With transition-state theory on HSE06-D3(BJ)//r2SCAN+rVV10, we obtain for the reaction OH* + H2S → SH* + H2O (surface group's replacement) on hydroxyl-covered β-Ga2O3(010) surface bearing 5.8 terminal and 5.8 bridging OH groups nm⁻² (1.37 nm² cell) (remark: not checked against measurements; the barrier may be largely the molecule's release from another site) a log10 k_ads→TS (k in s⁻¹) at 300 °C of 10.0 and a log10 k_ads→TS (k in s⁻¹) at 400 °C of 10.4.
With transition-state theory on HSE06-D3(BJ)//r2SCAN+rVV10 with a ωB97M-V cluster correction, we obtain for the reaction O-BF2* + H2O → O-BF(OH)* + HF (co-reactant's ligand exchange; following O-H* + BF3 → O-BF2* + HF; the grafted B is bonded to one O of the surface) on SiO2(101) (α-cristobalite, 4.9 single silanols/nm²) (1.63 nm² cell) (remark: r2SCAN+rVV10 missed its lab check on barriers; the products lie above the transition state) a log10 surface reaction rate constant (s⁻¹, from the adsorbed state, 300 °C) of 5.7 and a log10 surface reaction rate constant (s⁻¹, from the adsorbed state, 400 °C) of 6.7.
Calculations on the reaction PHC(CH3)3* → PH* + H* + CH2C(CH3)2(g) (β-hydride elimination; the group's β H atom goes to a surface Sb atom that is three or more bonds from its site) at two bonded surface atoms (Ga-PHC(CH3)3 and Sb-H) on GaSb (110) surface, otherwise clean (1.58 nm² cell) with transition-state theory on RPBE//r2SCAN+rVV10 (remark: not checked against measurements; a lower path may exist; the products lie above the transition state) yield a log10 kIS→TS (k in s⁻¹, IS = start of the path) at 400 °C of -4.0, a log10 kIS→TS (k in s⁻¹, IS = start of the path) at 550 °C of -0.6 and a log10 kIS→TS (k in s⁻¹, IS = start of the path) at 700 °C of 1.8.
With transition-state theory on rev-vdW-DF2//r2SCAN+rVV10, we obtain for the reaction NH3 → NH2* + H* (dissociative adsorption) on clean monoclinic HfO2(-111) (1.31 nm² cell) (remark: r2SCAN+rVV10 missed its lab check on barriers) a log10 surface reaction rate constant (s⁻¹, from the adsorbed state, 100 °C) of 5.0, a log10 surface reaction rate constant (s⁻¹, from the adsorbed state, 200 °C) of 6.5, a log10 surface reaction rate constant (s⁻¹, from the adsorbed state, 300 °C) of 7.5 and a log10 surface reaction rate constant (s⁻¹, from the adsorbed state, 400 °C) of 8.2.
Calculations on the etch step *OH + *OH → *O + H2O(g) (H2O forming from OH and a neighbouring OH; once the site has reacted with 2 HBr) on pristine (10-10) facet of hexagonal wurtzite ZnO (1.34 nm² cell) with transition-state theory on RPBE//r2SCAN+rVV10 (remark: not checked against measurements; the initial surface may have a lower form) yield a lg(k/s⁻¹) for surmounting the energy barrier at 25 °C of -15.1, a lg(k/s⁻¹) for surmounting the energy barrier at 250 °C of -2.8 and a lg(k/s⁻¹) for surmounting the energy barrier at 600 °C of 3.8.
With transition-state theory on RPBE//r2SCAN+rVV10, we obtain for the etch step (*GeH)(*Si)2Si(OH) + HF(g) + HF(g) → (*GeH)(*Si)2SiF + HF(g) + H2O(g) (HF replacing OH, with a second HF as the proton's relay) on dimerized Si0.5Ge0.5(100) with OH at the Si end and H at the Ge end of each dimer, on alternating sides of the row (at the Si that starts bonded to O at 1.66, Si at 2.35, Si at 2.36 and Ge at 2.47 Å, whose 1.66 Å bond breaks, 1.22 nm² cell) (remark: r2SCAN+rVV10 missed its lab check on barriers; one random arrangement of the alloy) a log10 of the elementary-step rate constant in s⁻¹ from the adsorbed state at T = 25 °C of -5.4, a log10 of the elementary-step rate constant in s⁻¹ from the adsorbed state at T = 250 °C of 1.9 and a log10 of the elementary-step rate constant in s⁻¹ from the adsorbed state at T = 600 °C of 5.7.
With transition-state theory on ωB97M-V//r2SCAN+rVV10, we obtain for the reaction Ga(CH3)3(g) + H* → Ga(CH3)2* + CH4(g) (exchange with a surface group; the molecule's C atom bonds to the surface group's H atom, and the rest of the molecule stays on the surface) at a surface N adatom on H-terminated GaN(0001)-(2×2) with N adatoms (1.05 nm² cell) (remark: not checked against measurements; a lower path may exist) a log10 k_ads→TS (k in s⁻¹) at 700 °C of 6.4, a log10 k_ads→TS (k in s⁻¹) at 900 °C of 7.6 and a log10 k_ads→TS (k in s⁻¹) at 1100 °C of 8.4.
With transition-state theory on r2SCAN+rVV10, we obtain for the reaction Et* → CH2=CH2* + H* (ligand's decomposition on a metal; following C2H6 → Et* + H) on bare Rh(111) (0.99 nm² cell) (remark: r2SCAN+rVV10's magnetism here may be an artefact) a decadic logarithm of the kinetic constant for passing over the barrier, k in s⁻¹, at 100 °C of 9.0, a decadic logarithm of the kinetic constant for passing over the barrier, k in s⁻¹, at 200 °C of 9.8, a decadic logarithm of the kinetic constant for passing over the barrier, k in s⁻¹, at 300 °C of 10.3 and a decadic logarithm of the kinetic constant for passing over the barrier, k in s⁻¹, at 400 °C of 10.7.
Calculations on the reaction O-H* + O-Ti(OiPr)3* → (O)2Ti(OiPr)2* + iPrOH (later ligand exchange; following O-H* + Ti(OiPr)4 → O-Ti(OiPr)3* + iPrOH; the grafted Ti is bonded to two O and one OH of the surface) on a-Ta2O5 surface, OH coverage 4.7 nm⁻² (1.27 nm² cell) with transition-state theory on RPBE//r2SCAN+rVV10 (remark: r2SCAN+rVV10 missed its lab check on barriers; one patch of a glass that a learned potential made; the products lie above the transition state) yield a log10 kIS→TS (k in s⁻¹, IS = start of the path) at 100 °C of 10.0, a log10 kIS→TS (k in s⁻¹, IS = start of the path) at 200 °C of 10.5, a log10 kIS→TS (k in s⁻¹, IS = start of the path) at 300 °C of 10.9 and a log10 kIS→TS (k in s⁻¹, IS = start of the path) at 400 °C of 11.1.
Calculations on the reaction NH3 → NH2* + H* (dissociative adsorption) on bare Ta(110) (1.23 nm² cell) with transition-state theory on RPBE//r2SCAN+rVV10 (remark: r2SCAN+rVV10 missed its lab check on barriers) yield a log10 k_ads→TS (k in s⁻¹) at 100 °C of 2.5, a log10 k_ads→TS (k in s⁻¹) at 200 °C of 4.5, a log10 k_ads→TS (k in s⁻¹) at 300 °C of 5.9 and a log10 k_ads→TS (k in s⁻¹) at 400 °C of 6.8.
With transition-state theory on HSE06-D3(BJ)//r2SCAN+rVV10, we obtain for the reaction F* + H* → HF(g) (recombinative desorption) at facing atoms of two dimer rows (Ge-F and Ge-H) on Ge(001) 2×1 surface without co-adsorbates (2.56 nm² cell) (remark: r2SCAN+rVV10 missed its lab check on barriers) a decadic logarithm of the kinetic constant for passing over the barrier, k in s⁻¹, at 300 °C of -2.0, a decadic logarithm of the kinetic constant for passing over the barrier, k in s⁻¹, at 400 °C of 0.3 and a decadic logarithm of the kinetic constant for passing over the barrier, k in s⁻¹, at 500 °C of 2.0.
Calculations on the reaction O-H* + O-Ti(OtBu)3* → (O)2Ti(OtBu)2* + tBuOH (later ligand exchange; following O-H* + Ti(OtBu)4 → O-Ti(OtBu)3* + tBuOH; the grafted Ti is bonded to one O and one OH of the surface) on hydroxylated anatase TiO2(001), OH_t density = 4.7 nm⁻² (t = terminal) (1.28 nm² cell) with transition-state theory on RPBE//r2SCAN+rVV10 (remark: r2SCAN+rVV10 missed its lab check on barriers) yield a decadic logarithm of the kinetic constant for passing over the barrier, k in s⁻¹, at 100 °C of 10.5, a decadic logarithm of the kinetic constant for passing over the barrier, k in s⁻¹, at 200 °C of 11.0, a decadic logarithm of the kinetic constant for passing over the barrier, k in s⁻¹, at 300 °C of 11.3 and a decadic logarithm of the kinetic constant for passing over the barrier, k in s⁻¹, at 400 °C of 11.6.